Computed values

TiSnPtS6 in P3m1, +1.8% shear strain between [1-100] and [11-20] | HSE06+D3(BJ) | calculated E_gap: 0.8 eV
Tl2O in P-3m1, on the lattice of Cs2O | r²SCAN+rVV10 | calculated E_gap: 0.5 eV
Al3P2As in Pmn21 | HSE06 | calculated E_gap: 2.0 eV
Zn3Ga in I4/mmm | HSE06 | calculated E_gap: 0.0 eV
InGa3Sb3As in Pmm2 | HSEsol+SOC (remark: doubtful: so small a gap may close between the k-points) | calculated E_gap: 0.1 eV
Mg3HgS4 in P-43m, -2.25% uniaxial strain along [001] | HSE06 | calculated E_gap: 2.8 eV
CdCl2-type NiO2 | LDA | calculated E_gap: 0.9 eV
Hg5SeTe4 in I-4 | r²SCAN | calculated E_gap: 0.0 eV
CsInW2O8 in P-3m1, -3% biaxial strain in the (10-10) plane | WC | calculated E_gap: 4.3 eV
KMgRhCl6 in P312, on the lattice of RbMgRhCl6 | N12-SX | calculated E_gap: 3.7 eV
AlGaS2Te in Cc | HSE06 | calculated E_gap: 3.0 eV
GaAl6BN8 in F-43m, at 1.5 GPa | PBE0 | calculated E_gap: 5.2 eV
RbNa2H3 in Immm, +0.75% uniaxial strain along [001] | PBEsol | calculated E_gap: 2.9 eV
Y2CS in R3m, -2.25% biaxial strain in the (11-20) plane, other dimensions held | r²SCAN | calculated E_gap: 0.5 eV
Nb6Cr in C2/m, +1% uniaxial strain along [100] | BEEF-vdW | calculated E_gap: 0.0 eV
RbKAuP in P21/m | HSE06 | calculated E_gap: 1.5 eV